{"compound": "AlAuC2V4", "space_group": "P-6m2, no. 187", "method": "PBEsol", "formation energy [eV/atom]": -0.52}
{"compound": "AgFe8", "space_group": "I4/mmm, no. 139", "method": "r2SCAN", "remark": "doubtful: it includes the strain energy of another functional's geometry", "formation energy [eV/atom]": 0.14}
{"compound": "C18H16Cl2N4O2Te2", "space_group": "P-1", "method": "rVV10", "formation energy [eV/atom]": -0.16}
{"compound": "Al3As7Ga4", "space_group": "P1, no. 1", "method": "LDA", "formation energy [eV/atom]": -0.40}
{"compound": "BaO6RhW", "space_group": "P312, no. 149", "method": "r2SCAN", "formation energy [eV/atom]": -2.11}
{"compound": "PdTa", "space_group": "Pm-3m, no. 221", "method": "SCAN", "formation energy [eV/atom]": 0.01}
{"compound": "BaBiO6SbSr", "space_group": "F-43m, no. 216", "method": "AM05", "formation energy [eV/atom]": -1.93}
{"compound": "FeNa3O4", "space_group": "I4/mmm, no. 139", "method": "r2SCAN", "remark": "not the ground state", "formation energy [eV/atom]": -1.41}
{"compound": "Fe2Sn2Zr", "space_group": "I4/mmm, no. 139", "method": "r2SCAN", "remark": "doubtful: it includes the strain energy of another functional's geometry", "formation energy [eV/atom]": 0.05}
{"compound": "FeRh2Zn", "space_group": "P4/mmm, no. 123", "method": "PET-OMat-S (machine-learned potential)", "formation energy [eV/atom]": -0.25}
{"compound": "CuMnS4Zr", "space_group": "Imma, no. 74", "method": "PET-OMat-S (machine-learned potential)", "formation energy [eV/atom]": -0.93}
{"compound": "CaN2Ti", "space_group": "P3m1, no. 156", "method": "RPA@r2SCAN", "formation energy [eV/atom]": -1.15}